First-principles data

With HSE06 (partly with r2SCAN force constants) + T-matrix and Boltzmann transport, we obtain for chromium on the boron site in zinc blende BAs (charge state +1, 2 unpaired electrons, free-carrier scattering neglected, defect concentration 1 × 10²⁰ cm⁻³) (remark: the same calculation in r2SCAN missed its lab check on dopants that give free carriers; leaves out scattering by the defect's spin or reorientation; from a small supercell, whose images affect the defect strongly) an average rate of phonon scattering by defects at 1.5 THz of 1.4 ns⁻¹, an average rate of phonon scattering by defects at 2 THz of 8.6 ns⁻¹, an average rate of phonon scattering by defects at 3 THz of 160 ns⁻¹, an average rate of phonon scattering by defects at 4 THz of 98 ns⁻¹, an average rate of phonon scattering by defects at 6 THz of 79 ns⁻¹ and an average rate of phonon scattering by defects at 8 THz of 63 ns⁻¹.
Calculations on a surface Co atom (bonded to 7 Si, and to Ta of the adsorbate; 0.3 Å below the adsorbate-free surface's top heavy atom) beside intact adsorbed TaCl5 on bare CoSi2(111) slab whose topmost trilayer is Si–Co–Si (surface coverage 0.91 nm⁻²) with r2SCAN ΔSCF on r2SCAN+rVV10 geometries (remark: its lab check passed, but had no case like this; at best metastable, as a reacted form is lower) yield a Co 2p3/2 binding energy shift relative to the substrate peak of 0.22 eV, an initial-state part of BE(Co 2p3/2) − BE(substrate Co 2p3/2) of 0.36 eV and a final-state contribution to the Co 2p3/2 core-level shift relative to the substrate peak of -0.14 eV.